{"formula": "Ti29N31", "sg": "P-1", "xc": "r²SCAN", "E_f [eV/atom]": -1.91}
{"formula": "Zr4As2O13 (001)", "sg": "C2", "xc": "r²SCAN", "E_surf [J m-2]": 0.83}
{"formula": "MoCoAl", "sg": "F-43m", "xc": "r²SCAN", "G [GPa]": 94, "tensile modulus [GPa]": 242}
{"formula": "In2SiB6O12 (0001)", "sg": "R-3", "xc": "r²SCAN", "semilocal ionization energy [eV]": 5.60, "χ (semilocal DFT) [eV]": 1.68}
{"formula": "Lu7YInAl7O24", "sg": "P-1", "xc": "PBE0", "cell volume per atom [Å3/atom]": 10.3}
{"formula": "Ac2Si2S7", "sg": "P-1", "xc": "r²SCAN", "compression modulus [GPa]": 53}
{"formula": "BaMg(CO3)2", "sg": "R-3c", "xc": "DD-r2SCANH with spin-orbit coupling", "calculated energy band gap [eV]": 8.57}
{"formula": "GaAlSi2C2N2", "sg": "Pm", "xc": "r²SCAN", "net magnetic moment μ [Bohr magnetons per atom]": 0.00}
{"formula": "ordered Mg0.5Zn0.5O", "sg": "P4/nmm", "xc": "r²SCAN", "E_f [eV/atom]": -2.24}
{"formula": "GdAg9Au17", "sg": "Imm2", "xc": "r²SCAN", "compression modulus [GPa]": 127}
{"formula": "Pr2VO4(AsO4)", "sg": "I-4m2", "case": "(100) face", "xc": "r2SCAN+rVV10", "remark": "4f levels left out", "χ (semilocal DFT) [eV]": 3.99, "semilocal ionization energy [eV]": 7.86}
{"formula": "Nb2S3", "sg": "P63/mmc", "xc": "r²SCAN", "net magnetic moment μ [Bohr magnetons per atom]": 0.00}
{"formula": "ordered Rb0.5K0.5Sn", "sg": "I4_1/acd", "xc": "r2SCAN+rVV10", "compression modulus [GPa]": 15}
{"formula": "(SF6)(F2)", "sg": "C2/c", "case": "(10-4) face", "xc": "r2SCAN+rVV10", "E_surf [J m-2]": 0.10}
{"formula": "MgSiB2 (102)", "sg": "P4_2/mmc", "xc": "r²SCAN", "E_surf [J m-2]": 1.31}
{"formula": "Cu4Si4As4SeS3", "sg": "Pm", "case": "no spin", "xc": "HSE06", "calculated energy band gap [eV]": 1.21}
{"formula": "CsSbSe2", "sg": "P2_1/c", "xc": "HSE06", "calculated smallest direct band-gap energy Eg,dir [eV]": 2.33, "calculated band gap with SOC [eV]": 2.26}
{"formula": "Mg3Pd4Sb", "sg": "Im-3m", "xc": "r²SCAN", "E_f [eV/atom]": -0.67}
{"formula": "RbV4O10", "sg": "Cmcm", "xc": "r²SCAN", "remark": "the magnetic order is undecided", "maximum on-site magnetic moment [μB]": 0.24, "magnetization [T]": 0.00, "unsigned degree of spin polarisation at EF [%]": 0.00, "magnetic energy difference ΔE = E_other − EFM (lowest-energy other order) [meV per magnetic atom]": -1}
{"formula": "LiPt14TcO16", "sg": "P-1", "xc": "r²SCAN", "remark": "the magnetic order is undecided", "maximum on-site magnetic moment [μB]": 2.09, "magnetization [T]": 0.11, "magnetic energy difference ΔE = E_other − EFM (lowest-energy other order) [meV per magnetic atom]": -7}
{"formula": "La7BiTi8Sb8O48", "sg": "P312", "xc": "HSE06", "E_f [eV/atom]": -2.61}
{"formula": "Mg2Be4GaAl3N8", "sg": "P-3m1", "xc": "HSE06", "HSE06 Fermi surface complexity factor for electrons": 1, "HSE06 conduction-band effective mass in the light-mass direction [m_0]": 0.34, "HSE06 electron effective mass along the heaviest direction [m_0]": 0.37, "smallest HSE06 direct gap between the first and second conduction bands near the band edge [eV]": 0.37, "assured n-type complexity factor calculated with the HSE06 hybrid functional": 1, "assured electron density-of-states effective mass (HSE06) [m_0]": 0.34}
{"formula": "Mg2ScSbO6 (10-14)", "sg": "R-3", "xc": "r²SCAN", "E_surf [J m-2]": 1.50}
{"formula": "LiIrPt3Zn3", "sg": "R-3m", "xc": "r²SCAN", "calculated energy band gap [eV]": 0.00}